DFT results

Compound & Case & Functional & Remark & Result \\
\hline
gaseous Hf(NMe2)3(NEtMe) & name: tris(dimethylamido)(ethylmethylamido)hafnium & B2GP-PLYP-D3(BJ)//ωB97X-D3(BJ) & not checked against measurements & vertical ionisation energy (VIE) 7.47 eV; adiabatic ionization potential 6.86 eV \\
gaseous Fe(C2H4)(CO)3 & name: tricarbonyl(ethylene)iron & B2GP-PLYP-D3(BJ)//ωB97X-D3(BJ) & not checked against measurements; a ground state's spin is unsure; spin-contaminated & vertical ionisation energy (VIE) 7.35 eV; adiabatic ionization potential 6.82 eV; vertical electron affinity 0.72 eV; EA_adiab 2.03 eV \\
gaseous WF3Cl3 & name: trichlorotrifluorotungsten & ωB97M-V//ωB97X-D3(BJ) & not checked against measurements & vertical ionisation energy (VIE) 11.82 eV; adiabatic ionization potential 10.78 eV; vertical electron affinity 3.88 eV; EA_adiab 4.17 eV; first VDE of the corresponding monoanion 4.47 eV \\
gaseous TaCl2(OH) & name: dichloro(hydroxo)tantalum & CCSD(T)//ωB97X-D3(BJ) & not checked against measurements; a ground state's spin is unsure & vertical ionisation energy (VIE) 7.26 eV; adiabatic ionization potential 7.18 eV; vertical electron affinity 0.69 eV; EA_adiab 1.03 eV \\
gaseous InBr3(NHMe2) & name: tribromo(dimethylamine)indium & r2SCAN-D4//ωB97X-D3(BJ) & not checked against measurements & vertical ionisation energy (VIE) 9.34 eV; adiabatic ionization potential (cation consists of loosely bound fragments) 8.80 eV; vertical electron affinity 0.35 eV; EA_adiab 1.63 eV; first VDE of the corresponding monoanion 2.59 eV \\
gaseous Si(OH) & name: hydroxosilicon & CCSD(T)//ωB97X-D3(BJ) & not checked against measurements & vertical ionisation energy (VIE) 7.00 eV; adiabatic ionization potential 6.63 eV; vertical electron affinity 0.31 eV; EA_adiab 0.41 eV; first VDE of the corresponding monoanion 0.52 eV \\
gaseous ClO3 & name: chlorine trioxide & CCSD(T)//ωB97X-D3(BJ) & not checked against measurements & vertical ionisation energy (VIE) 11.87 eV; adiabatic ionization potential 10.90 eV; vertical electron affinity 3.41 eV; first VDE of the corresponding monoanion 4.54 eV \\
gaseous ZrClBr2 & name: dibromochlorozirconium & B2GP-PLYP-D3(BJ)//ωB97X-D3(BJ) & - & vertical ionisation energy (VIE) 7.85 eV \\
gaseous TiO & name: titanium monoxide & ωB97M-V//ωB97X-D3(BJ) & not checked against measurements & vertical ionisation energy (VIE) 6.82 eV; vertical electron affinity 1.19 eV; EA_adiab 1.22 eV; first VDE of the corresponding monoanion 1.24 eV \\
gaseous GaH2Br & name: bromodihydridogallium & CCSD(T)//ωB97X-D3(BJ) & - & vertical ionisation energy (VIE) 10.50 eV \\
gaseous GeCl3(dmp) & name: trichloro(3-dimethylaminopropyl)germane & B2GP-PLYP-D3(BJ)//ωB97X-D3(BJ) & not checked against measurements & vertical ionisation energy (VIE) 8.93 eV; adiabatic ionization potential 7.83 eV; EA_adiab 1.20 eV; first VDE of the corresponding monoanion 2.81 eV \\
gaseous Zr(vinyl)4 & name: tetravinylzirconium & r2SCAN-D4//ωB97X-D3(BJ) & not checked against measurements & vertical ionisation energy (VIE) 8.25 eV; first adiabatic ionization energy (cation relaxes to a rearranged structure) 5.01 eV; EA_adiab 0.75 eV; first VDE of the corresponding monoanion 1.11 eV \\
gaseous Al(CH2tBu)Cl2 & name: dichloro(neopentyl)aluminium & B2GP-PLYP-D3(BJ)//ωB97X-D3(BJ) & - & vertical ionisation energy (VIE) 10.09 eV; adiabatic ionization potential 9.15 eV \\
gaseous Bi(NMe2)2 & name: bis(dimethylamido)bismuth & CCSD(T)//ωB97X-D3(BJ) & not checked against measurements & vertical ionisation energy (VIE) 6.36 eV; adiabatic ionization potential 6.06 eV; vertical electron affinity 0.90 eV; EA_adiab 1.35 eV; first VDE of the corresponding monoanion 1.49 eV \\
gaseous TaOI & name: iodooxotantalum & r2SCAN-D4//ωB97X-D3(BJ) & not checked against measurements; a ground state's spin is unsure & vertical ionisation energy (VIE) 7.84 eV; adiabatic ionization potential 7.68 eV; EA_adiab 1.83 eV \\
gaseous Hthd & name: 2,2,6,6-tetramethyl-3,5-heptanedione (enol) & PBE0-D3(BJ)//ωB97X-D3(BJ) & - & vertical ionisation energy (VIE) 8.62 eV; adiabatic ionization potential 8.20 eV \\